Simulation summary

Ga₄AsP₃ in P4̄3m, cubic by HSE => computed minimum vertical gap between the valence and conduction bands 1.94 eV
rhodium metal (Rh) in P4₁32, cubic by r²SCAN => enthalpy of formation 0.19 eV atom⁻¹
KSnP in P63mc, (0001) surface by r2SCAN+rVV10 (remark: may be polar) => surface formation energy 0.54 J/m^2
Tl3Ga5O12 in Ia-3d by r²SCAN => computed energy gap 1.11 eV
Sr₂CaO₃ (strontium calcium oxide) in P3̄m1, trigonal by r2SCAN+rVV10 => shear elastic modulus 66 GPa, E 163 GPa
ScReC₂ (scandium rhenium carbide) in P6₃/mmc, hexagonal, (202̄3) facet by r²SCAN => surface formation energy 2.59 J/m^2
SmScS₃ (samarium scandium sulfide) in Pnma, orthorhombic, (001) facet by r²SCAN => surface formation energy 0.84 J/m^2
TiTa₆WP₈ (titanium tantalum tungsten phosphide) in Cmm2, orthorhombic, (111) facet by r²SCAN => surface formation energy 2.31 J/m^2
In₇AlAs₈ (indium aluminum arsenide) in F4̄3m, cubic, (311) facet by r2SCAN+rVV10 => surface formation energy 0.87 J/m^2
intermetallic CaAu in Cmcm, orthorhombic by r²SCAN => average formation energy E_f for a vacancy set 1.14 eV
Na₂Mo₂S₃ (sodium molybdenum sulfide) in P1̄, triclinic by r²SCAN => enthalpy of formation -1.00 eV atom⁻¹
intermetallic TaPt₃ in Pmmn, orthorhombic, (011) facet by r²SCAN => WF 5.04 eV